Calculated properties

Within r²SCAN+rVV10, SnBaSb2S6 (space group P2_1/c) is found to have a ρ of 4.52 g cm⁻³, an energy relative to the most stable decomposition products of 15 meV atom⁻¹ and a cohesive energy of the solid of 3.83 eV per atom.